Formula  Space group  System  Method  Result
intermetallic PdRu6  C2/m, No. 12  -  r²SCAN  lattice constant a 4.651 Å; lattice constant b 2.682 Å; lattice constant c 15.49 Å; density 12.31 g/cm³; mean distance to the nearest neighbour 2.643 Å; mean distance from Pd to its 12 nearest neighbours 2.728 Å
ZrMoGe  Pnma  (010) surface, 7.1 Å film  PET-MAD-S 1.6 (machine-learned potential)  surface energy 2.4 J/m²